First-principles data

Within r2SCAN, a palladium dopant on a silicon site in alpha-quartz silicon dioxide (net magnetization 1 μB (q = -1), 0 μB (q = -2), metastable geometry for q = -1) (remark: a lower state was found; such barriers missed their lab check, and real ones can be far lower) is found to have a classical electron capture barrier at charge -1 from the configuration coordinate diagram of 0.42 eV, a Marcus barrier height for electron trapping at the defect with charge -1 of 0.32 eV and a Marcus barrier for hole capture in charge state -2 of 2.19 eV.

A selenium-vacancy complex in Si (silicon) (μ_tot(q = 0) = 2 μB, μ_tot(q = -1) = 1 μB) was studied in DD-r2SCAN (remark: the spin is unsure; such barriers missed their lab check, and real ones can be far lower), where its classical electron capture barrier at charge 0 from the configuration coordinate diagram equals 0.01 eV, its Marcus barrier height for electron trapping at the defect with charge 0 equals 0.01 eV and its Marcus barrier for hole capture in charge state -1 equals 1.16 eV.

Within HISS, Ta on Hf's site in HfO2 in Pca21 (net spin 1 μB at charge -2 and 0 μB at charge -3, in a metastable form at charge -3) (remark: one charge is never the lowest (negative U); a lower electronic state was found; such barriers missed their lab check, and real ones can be far lower) is found to have a classical electron capture barrier at charge -2 from the configuration coordinate diagram of 0.07 eV and a Marcus barrier height for electron trapping at the defect with charge -2 of 0.04 eV.

Within r2SCAN, a manganese interstitial in zinc-blende GeSi (ordered alloy, total magnetic moment 4 μB for q = +1 and 3 μB for q = 0) (remark: the spin is unsure; the carrier changes its orbital on the way; from an extrapolated curve; such barriers missed their lab check, and real ones can be far lower) is found to have a classical electron capture barrier at charge +1 from the configuration coordinate diagram of 0.11 eV and a height of the crossing point above the initial-state minimum in the configuration coordinate diagram, hole capture at q = 0 of 0.79 eV.

A tellurium dopant on an oxygen site in monoclinic zirconium dioxide in P2₁/c (at the O site with 4 Zr neighbors (average distance 2.21 Å), spin moment 0 μB in the +6 charge state and 1 μB in the +5 charge state) was studied in HSE06 (remark: it has rearranged away from the named sites; one charge is never the lowest (negative U); an unsure charge correction; one vibration describes it poorly; the host also self-traps holes; such barriers missed their lab check, and real ones can be far lower), where its height of the crossing point above the initial-state minimum in the configuration coordinate diagram, hole capture at q = +5 equals 0.02 eV and its Marcus barrier for hole capture in charge state +5 equals 0.02 eV.

Within HSE06, a vacancy of O next to a vacancy of O in β-Ga2O3 in C2/m (on the O site with 3 Ga neighbours at a mean 1.87 Å and the O site with 3 Ga neighbours at a mean 1.87 Å, net spin 1 μB at charge +1 and 0 μB at charge 0, in a metastable form at charge +1) (remark: one charge is never the lowest (negative U); the carrier changes its orbital on the way; such barriers missed their lab check, and real ones can be far lower) is found to have a classical electron capture barrier at charge +1 from the configuration coordinate diagram of 0.15 eV and a Marcus barrier height for electron trapping at the defect with charge +1 of 0.20 eV.

A beryllium dopant on a gallium site in GaN (gallium(III) nitride) (μ_tot(q = 0) = 1 μB, μ_tot(q = -1) = 0 μB) was studied in HSE06 (remark: this level is far from its measurements; such barriers missed their lab check, and real ones can be far lower), where its classical electron capture barrier at charge 0 from the configuration coordinate diagram equals 1.22 eV.

Si on N's site next to a vacancy of N in β-Si3N4 in P63/m (on the N site with 3 Si neighbours at a mean 1.73 Å and the N site with 3 Si neighbours at a mean 1.74 Å, net spin 1 μB at charge +1 and 0 μB at charge 0, in a metastable form at charge 0) was studied in HISS (remark: from an extrapolated curve; such barriers missed their lab check, and real ones can be far lower), where its height of the crossing point above the initial-state minimum in the configuration coordinate diagram, hole capture at q = 0 equals 0.71 eV.

Within HSE06, Ir on Si's site in 4H-SiC in P63mc (on the hexagonal site of Si, net spin 2 μB at charge -1 and 3 μB at charge -2) (remark: such barriers missed their lab check, and real ones can be far lower) is found to have a classical electron capture barrier at charge -1 from the configuration coordinate diagram of 0.00 eV and a Marcus barrier height for electron trapping at the defect with charge -1 of 0.00 eV.

Within HSE06, a silicon dopant on a gallium site neighboring an oxygen monovacancy in InGaZnO₄ (IGZO) in P2/m (ordered cation arrangement, at the O site with 2 Ga and 2 Zn nearest neighbours, mean distance 1.99 Å, net magnetization 1 μB in charge state +2 and 0 μB in charge state +1, metastable structure in charge state +2) (remark: one charge is never the lowest (negative U); the pair isn't bound at some charges; from an extrapolated curve; such barriers missed their lab check, and real ones can be far lower) is found to have a classical electron capture barrier at charge +2 from the configuration coordinate diagram of 0.01 eV.

An oxygen monovacancy in HfZrO₄ (HZO) in Pc (O site, 2 Hf + 2 Zr neighbours at a mean 2.19 Å, net moment 1 μB at charge +1 and 0 μB at charge 0, metastable form at charge +1) was studied in HISS (remark: such barriers missed their lab check, and real ones can be far lower), where its classical electron capture barrier at charge +1 from the configuration coordinate diagram equals 0.26 eV and its Marcus barrier height for electron trapping at the defect with charge +1 equals 0.22 eV.